First-principles data

With PBEsol, we obtain for VPt$_{14}$Zn in No. 123 a mean density of states in a window of roughly ±0.4 eV centred on E$_F$ of 1.093 states/eV per atom. With BLYP, we obtain for Ir$_3$InAl$_2$ in No. 123 a mean density of states in a window of roughly ±0.4 eV centred on E$_F$ of 0.251 states/eV per atom.